DFT results

[vdW-DF] Ba2SrGa (P4/mmm): electronic DOS in a window of about ±0.4 eV centered on the Fermi energy = 1.053 states/eV per atom
[BEEF-vdW] Sc2MnNi2 (C2/m), neutral Mn-on-Sc antisite, 30-atom cell: electronic DOS in a window of about ±0.4 eV centered on the Fermi energy = 0.918 states/eV per atom, spin polarization near E_F = -3.03 %, net spin magnetization integrated over the cell = 4.029 μB, maximum local spin moment = 3.840 μB
[HSEsol] Ta5V2C7 (R-3m), P substitutional on C (P_C) (site 4 of 4), 4.76% P doping: electronic DOS in a window of about ±0.4 eV centered on the Fermi energy = 0.280 states/eV per atom
[hybrid DFT (HSE06)] W5Mo3 (R32): electronic DOS in a window of about ±0.4 eV centered on the Fermi energy = 0.331 states/eV per atom
[hybrid DFT (HSE06)] SrLaRu2Ge2 (P4mm), Ba substitutional on La (Ba_La), 1-in-4 replacement: electronic DOS in a window of about ±0.4 eV centered on the Fermi energy = 0.448 states/eV per atom
[DFT (r2SCAN)] ScAgGa (P-6m2), Pd substituting for Ag, 8.33% Pd: electronic DOS in a window of about ±0.4 eV centered on the Fermi energy = 0.553 states/eV per atom
[DFT (r2SCAN)] Zr6B2CS3 (P-1), neutral C-on-B antisite, 36-atom cell: electronic DOS in a window of about ±0.4 eV centered on the Fermi energy = 0.309 states/eV per atom
[DFT (r2SCAN)] TaIrSi (Pnma), Mn substitutional on Ta (Mn_Ta), 1-in-8 replacement: electronic DOS in a window of about ±0.4 eV centered on the Fermi energy = 0.361 states/eV per atom, spin polarization near E_F = 8.02 %, net spin magnetization integrated over the cell = 3.284 μB, maximum local spin moment = 3.828 μB
[DFT (r2SCAN)] Co2CuAl3 (P4/mmm): electronic DOS in a window of about ±0.4 eV centered on the Fermi energy = 0.369 states/eV per atom
[hybrid DFT (HSE06)] Ta3NbV2C6 (P3m1): electronic DOS in a window of about ±0.4 eV centered on the Fermi energy = 0.311 states/eV per atom
[DFT-PBEsol] MgPd6Zn5 (Cmmm), neutral Mg-on-Zn antisite defect (Mg_Zn) (site 3 of 3), supercell of 36 atoms: electronic DOS in a window of about ±0.4 eV centered on the Fermi energy = 0.241 states/eV per atom
[SOGGA] Zr4RhCu3 (R-3m): electronic DOS in a window of about ±0.4 eV centered on the Fermi energy = 0.882 states/eV per atom